NdTeCl in P4/nmm by SCAN+rVV10 → E_f -2.17 eV/atom
Rb2PtH6 in Fm-3m by PET-MAD-S 1.6 (machine-learned potential) → E_f -0.43 eV/atom
La2YIn3Se5S in P1 by GGA-PBEsol → E_f -1.32 eV/atom
ordered In0.2Al0.8As0.2P0.8 in Imm2 by r²SCAN+D3(BJ) (remark: doubtful: it includes the strain energy of another functional's geometry) → E_f -0.63 eV/atom
ScBiO3 in Pnma by SevenNet-l3i5 (machine-learned potential) → E_f -2.36 eV/atom
TiPd2Sn in I4/mmm by r²SCAN → E_f -0.62 eV/atom
Nb2Co3Ag in Ama2 by r²SCAN → E_f 0.28 eV/atom
ordered InTe0.375Se0.375S0.25, two-dimensional structure by GAM (remark: doubtful: it includes the strain energy of another functional's geometry) → E_f -0.29 eV/atom